Calculated properties

amorphous Ga-Zn oxide (Ga:Zn = 1:5), Zn atom (bonded to 3 O and 1 H; to 4 O without the defect; 1.86 Å from the defect) at an O vacancy holding two H (charge +2; as one H on metal and a hydroxyl; the missing O was bonded to 1 Ga and 3 Zn; nearest metals Ga at 1.8 Å, Zn at 1.9 Å, Zn at 2.5 Å, Ga at 3.2 Å and Zn at 3.2 Å) by LAK on r2SCAN geometries (remark: such values missed their lab check; a learned potential made the glass) → ⁶⁷Zn NQCC (C_Q) -35.6 MHz
amorphous indium-zinc oxide (1:2 In:Zn), Zn atom (neighbours O at 1.92, 1.99 and 2.00 Å; H at 1.75 Å; nearest metal Zn at 3.02 Å; 1.75 Å from the defect) at an O vacancy holding two H (charge 0; as two H on metals; the missing O was bonded to 1 In and 3 Zn; nearest metals Zn at 1.9 Å, Zn at 2.0 Å, In at 2.1 Å, Zn at 2.7 Å and Zn at 2.9 Å) by LAK on r2SCAN geometries (remark: such values missed their lab check; a learned potential made the glass) → ⁶⁷Zn NQCC (C_Q) 18.8 MHz, quadrupolar asymmetry parameter η$_{Q}$ 0.58
amorphous mixed oxide of indium, gallium and zinc in the atomic proportions 2:1:3, Zn atom (bonded to 4 O; 3.66 Å from the defect) at an O vacancy holding one H (charge +1; as H on metal; the missing O was bonded to 3 In and 1 Zn; nearest metals In at 2.0 Å, Zn at 2.3 Å, In at 2.4 Å, In at 2.5 Å and Zn at 2.8 Å) by r²SCAN (remark: such values missed their lab check; a learned potential made the glass) → ⁶⁷Zn NQCC (C_Q) -17.8 MHz, quadrupolar asymmetry parameter η$_{Q}$ 0.85
amorphous Ga-Zn oxide (Ga:Zn = 1:2), Zn atom (bonded to 4 O; 3.20 Å from the defect) at interstitial H (charge +1; as a hydroxyl; nearest metals Ga at 2.4 Å, Zn at 2.5 Å, Zn at 2.5 Å, Zn at 2.7 Å and Zn at 2.7 Å) by HSE06 on r2SCAN geometries (remark: such values missed their lab check; a learned potential made the glass; includes a lasting rearrangement of the glass; the sign means little, as η is near 1) → ⁶⁷Zn NQCC (C_Q) -5.1 MHz
amorphous indium-zinc oxide (1:5 In:Zn), Zn atom (bonded to 4 O at 1.96 to 2.04 Å) (the higher in coupling of 2 such), pristine structure from quench run 6 by HSE06 on r2SCAN geometries (remark: such values missed their lab check; a learned potential made the glass) → ⁶⁷Zn NQCC (C_Q) 30.9 MHz
amorphous gallium-zinc oxide (1:1 Ga:Zn), Zn atom (bonded to 4 O; 3.87 Å from the defect) at interstitial H (charge -1; as a hydroxyl; nearest metals Zn at 2.3 Å, Zn at 2.4 Å, Ga at 2.6 Å, Zn at 2.9 Å and Ga at 2.9 Å) by LAK on r2SCAN geometries (remark: such values missed their lab check; a learned potential made the glass; metals trap two of the electrons; includes a lasting rearrangement of the glass) → ⁶⁷Zn NQCC (C_Q) 13.1 MHz
amorphous mixed oxide of indium, gallium and zinc in the atomic proportions 1:3:6, Zn atom (bonded to 2 O and 1 H; to 3 O without the defect; 1.48 Å from the defect) at an O vacancy holding one H (charge -1; as H on metal; the missing O was bonded to 1 Ga and 3 Zn; nearest metals Zn at 1.5 Å, Ga at 1.7 Å, Zn at 2.0 Å, Zn at 2.3 Å and Ga at 3.5 Å) by LAK on r2SCAN geometries (remark: such values missed their lab check; a learned potential made the glass; metals trap two of the electrons, and in HSE06 such forms are almost never as stable as charge +1) → ⁶⁷Zn NQCC (C_Q) 13.5 MHz
amorphous indium-zinc oxide (1:3 In:Zn), Zn atom (bonded to 4 O and 1 H; to 4 O without the defect; 1.89 Å from the defect) at an O vacancy holding two H (charge 0; as two H on metals; the missing O was bonded to 4 Zn; nearest metals Zn at 1.7 Å, Zn at 2.0 Å, Zn at 2.5 Å, Zn at 3.1 Å and Zn at 3.4 Å) by r²SCAN (remark: such values missed their lab check; a learned potential made the glass; includes a lasting rearrangement of the glass) → ⁶⁷Zn NQCC (C_Q) 9.3 MHz, quadrupolar asymmetry parameter η$_{Q}$ 0.32